Simulation summary

wolframite-type MgMoO4 (space group P2/c), Pd substituting for Mg, 1 in 4; PBEsol+DMFT; largest lasting moment of a d shell in the paramagnet 1.476 μB; largest instantaneous moment of a d shell 1.635 μB
Cu2SnCl6 (space group R3); HSE06+D3(BJ); theoretical gap between filled and empty levels 2.408 eV
Ca2Zn7In (space group C222), copper replacing zinc (site 3 of 5), 1 out of 21; r2SCAN; density of states within about 0.4 eV of the Fermi level 0.410 states/eV per atom
VMoF6 (10-10) (space group R-3), d_slab = 4.5 Å; HISS; magnetic moment 0.62 μB per atom
normal spinel magnesium aluminate, copper replacing magnesium, 12.5% Cu doping; DD-r²SCANH; net spin moment of the cell 1 μB
Al2S2Se (space group I41md); HSE06; lattice constant a 6.867 Å; lattice constant c 10.47 Å
Au3Zn5Cu3 (space group Cm); optPBE-vdW; theoretical band gap 0.00 eV
CrCoAl5 (space group P4/mmm); PBEsol; density of states within about 0.4 eV of the Fermi level 0.474 states/eV per atom; spin polarisation near the Fermi level 11.80 %; largest spin moment on one atom 2.381 μB
Ir2ZnAl (110) (space group Fm-3m), d_slab = 10.6 Å; HISS+SOC (remark: doubtful: it includes the strain energy of another functional's geometry); surface energy 2.52 J/m²
Cr4AuGaC2 (space group P-6m2), neutral vacant chromium site (site 2 of 2), 32-atom simulation cell; GAM (remark: doubtful: the cells may be in different spin or electronic states, so their differences needn't come from the stated change); density of states within about 0.4 eV of the Fermi level 0.812 states/eV per atom
MgScAu2Si2 (space group Amm2); LDA; density of states within about 0.4 eV of the Fermi level 0.314 states/eV per atom
MgAg2GeTe4 (space group I-42m); HSE06; theoretical smallest direct gap 0.816 eV